| formula | space group | system | theory | conductivity mass with 10¹⁹ electrons per cm³ at 600 K [mₑ] | peak power factor with electrons at 600 K for 10 fs [μW/(cm K²)] | peak power factor with electrons at 600 K for 10 fs along the best axis [μW/(cm K²)] | conductivity mass with 10¹⁹ holes per cm³ at 600 K [mₑ] | peak power factor with holes at 600 K for 10 fs [μW/(cm K²)] | peak power factor with holes at 600 K for 10 fs along the best axis [μW/(cm K²)] |
|---|---|---|---|---|---|---|---|---|---|
| LiGe3SbTe5 | R3m | temperature: 600, doping: 19 | r²SCAN with spin-orbit coupling | 0.40 | 25.3 | 32.5 | 0.39 | 22.9 | 26.5 |